Simulation summary

Crystal  Space group  Theory  Result  experimental value
Ag2Ga2Te3S  C2  DFT-r2SCAN  calculated band gap 0.9 eV  -
hexagonal Ge2Sb2Te5  P-3m1  r2SCAN+rVV10  energy of formation -0.1 eV/atom  formation enthalpy = -96.16 kJ/mol (layered tetradymite-like, 298 K, silver-saturated, extrapolated from 455-505 K, EMF of galvanic cells)
Bi16O25  I-42m  r2SCAN+rVV10  largest atomic moment 0.49 μB; magnetisation 0.04 T; lead of parallel spins over the best other order 4 meV per magnetic atom  -
Al₂Te₂Se  Imm2  AFQMC on the volume (against r2SCAN+rVV10)  correction by AFQMC to the volume -0.6 %  -